Simulation summary

tetragonal LiCuMg2Te2I2 (P-42_1m)
functional: HSE06
calculated band-gap energy: 3.02 eV

cubic LaPd3Se4 (Pm-3n)
functional: r2SCAN
calculated band-gap energy: 0.00 eV